crystal	case	method	remark	result
Si solutes at the symmetric Σ3 (111)[1-10] tilt boundary in bcc Mo	occupying Mo lattice sites, 5.82 solutes per nm²	r2SCAN + Landauer transport	this method missed its lab check on pure metals' clean boundaries; may not be converged	added area-specific resistance vs. the undoped boundary 0.745 fΩ m²; AR 1.53 fΩ m²; mean electron reflectance 64.9 %; Landauer G/A 0.4244 ×10¹⁵ S/m²
Cl-doped Σ5 (001) twist grain boundary of fcc Rh	occupying Rh lattice sites, 1.38 solutes per nm²	r2SCAN + Landauer transport	this method missed its lab check on pure metals' clean boundaries; may not be converged	added area-specific resistance vs. the undoped boundary 0.051 fΩ m²; AR 0.449 fΩ m²; mean electron reflectance 51.7 %; Landauer G/A 1.150 ×10¹⁵ S/m²
symmetric Σ5 [001] tilt grain boundary on the (310) plane of CsCl-type RuAl containing Cl in place of Al	3.55 solutes per nm² of boundary	r2SCAN + Landauer transport	this method missed its lab check on pure metals' clean boundaries; the functionals differ widely on the added resistance; may not be converged	added area-specific resistance vs. the undoped boundary 0.13 fΩ m²; AR 2.51 fΩ m²; mean electron reflectance 76.6 %; Landauer G/A 0.3054 ×10¹⁵ S/m²
Sn occupying Si sites at the (011) twin plane in C54 TiSi2	areal solute density 3.53 atoms/nm², lattice parameters ordered a < b < c	PBEsol + Landauer transport	the same calculation in r2SCAN missed its lab check on pure metals' clean boundaries; may not be converged	added area-specific resistance vs. the undoped boundary 0.177 fΩ m²; AR 0.960 fΩ m²; mean electron reflectance 37.0 %; Landauer G/A 0.3851 ×10¹⁵ S/m²
Mo at the Σ3(111)[1-10] coherent twin boundary in fcc Cu	occupying Cu lattice sites, 6.02 solutes per nm²	PBEsol + Landauer transport	the same calculation in r2SCAN missed its lab check on pure metals' clean boundaries; the solute hardly binds there; the solute's site lies off the boundary plane; may not be converged	added area-specific resistance vs. the undoped boundary 1.35 fΩ m²; AR 1.38 fΩ m²; mean electron reflectance 60.6 %; Landauer G/A 0.4400 ×10¹⁵ S/m²
Co substituting for Al at the (211) twin boundary in θ-CuAl2	1.36 solutes per nm² of boundary	LDA + Landauer transport	the same calculation in r2SCAN missed its lab check on pure metals' clean boundaries; may include another fault beside the boundary; what a magnetic solute adds depends strongly on the functional; the functionals differ on the solute's moment; may not be converged; its magnetic state is unsure	added area-specific resistance vs. the undoped boundary 0.176 fΩ m²; AR 1.03 fΩ m²; mean electron reflectance 50.6 %; Landauer G/A 0.4938 ×10¹⁵ S/m²
interstitial C at the asymmetric 52.2° grain boundary (3 -4 0)/(2 -11 10) (Σ75) in CsCl-type NiAl	site ranked 14 of 108 from the most stable by a learned potential, 0.81 solute atoms per nm²	r2SCAN + Landauer transport	this method missed its lab check on pure metals' clean boundaries; may depend on the cell's size; may not be converged	added area-specific resistance vs. the undoped boundary 0.043 fΩ m²; AR 0.766 fΩ m²; mean electron reflection probability for incidence from the (3 -4 0) grain 43.8 %; mean electron reflection probability for incidence from the (2 -11 10) grain 44.3 %; Landauer G/A 0.5761 ×10¹⁵ S/m²
interstitial-site H at the 70° asymmetric boundary joining (10 -6 -4 1) and (8 -6 -2 -9) grain surfaces in Ru (hcp)	site 58 of 112, sorted from most to least stable with an ML potential, 0.99 solute atoms nm⁻²	r2SCAN + Landauer transport	this method missed its lab check on pure metals' clean boundaries; it moved off that site as it relaxed	added area-specific resistance vs. the undoped boundary 0.008 fΩ m²; AR 0.767 fΩ m²; mean electron reflection probability for incidence from the (10 -6 -4 1) grain 51.9 %; mean electron reflection probability for incidence from the (8 -6 -2 -9) grain 57.7 %; Landauer G/A 0.7138 ×10¹⁵ S/m²
Cl substituting for Mo at the (112)[1-10] symmetric tilt grain boundary in C11b MoSi2	1.22 solute atoms per nm²	LAK + Landauer transport	the same calculation in r2SCAN missed its lab check on pure metals' clean boundaries; may not be converged; sensitive to the cell, as the crystal has few channels	added area-specific resistance vs. the undoped boundary 6.3 fΩ m²; AR 22.7 fΩ m²; mean electron reflectance 72.5 %; Landauer G/A 0.03196 ×10¹⁵ S/m²
L12 Al3Sc Σ5 (210)[001] symmetric tilt boundary with Mg replacing Sc	2.68 solutes per nm² of boundary	PBEsol + Landauer transport	the same calculation in r2SCAN missed its lab check on pure metals' clean boundaries; may not be converged	added area-specific resistance vs. the undoped boundary 0.64 fΩ m²; AR 2.12 fΩ m²; mean electron reflectance 55.1 %; Landauer G/A 0.2597 ×10¹⁵ S/m²
C at the asymmetric 104° grain boundary (2 -3 5)/(-1 0 -1) in MnP-type NiSi	lowest-energy structure located, 3.16 solutes per nm²	LAK + Landauer transport	the same calculation in r2SCAN missed its lab check on pure metals' clean boundaries; the solute changed the boundary's structure; a lower structure may exist; may depend on the cell's size; may not be converged	added area-specific resistance vs. the undoped boundary 0.31 fΩ m²; AR 2.32 fΩ m²; mean electron reflection probability for incidence from the (2 -3 5) grain 56.5 %; mean electron reflection probability for incidence from the (-1 0 -1) grain 59.5 %; Landauer G/A 0.2498 ×10¹⁵ S/m²
Mg at the Σ5 (210)[001] symmetric tilt grain boundary in fcc Ir	substituting for Ir, 1.21 solute atoms per nm²	PBEsol + Landauer transport	the same calculation in r2SCAN missed its lab check on pure metals' clean boundaries; may not be converged	added area-specific resistance vs. the undoped boundary 0.071 fΩ m²; AR 0.519 fΩ m²; mean electron reflectance 51.8 %; Landauer G/A 0.9969 ×10¹⁵ S/m²
Cu at the Σ5 (210)[001] symmetric tilt grain boundary in fcc Al	interstitial solute, areal density 5.61 nm⁻²	PBEsol + Landauer transport	the same calculation in r2SCAN missed its lab check on pure metals' clean boundaries; may not be converged	added area-specific resistance vs. the undoped boundary -0.011 fΩ m²; AR 0.375 fΩ m²; mean electron reflectance 35.9 %; Landauer G/A 0.9574 ×10¹⁵ S/m²
F at the asymmetric 61.9° grain boundary (1 -5 5)/(-7 -1 1) (Σ17) in fluorite CoSi2	lowest arrangement found, 3.96 solute atoms per nm²	r2SCAN + Landauer transport	this method missed its lab check on pure metals' clean boundaries; the solute changed the boundary's structure; a lower structure may exist; may not be converged	added area-specific resistance vs. the undoped boundary 0.45 fΩ m²; AR 3.42 fΩ m²; mean electron reflection probability for incidence from the (1 -5 5) grain 73.3 %; mean electron reflection probability for incidence from the (-7 -1 1) grain 73.0 %; Landauer G/A 0.2138 ×10¹⁵ S/m²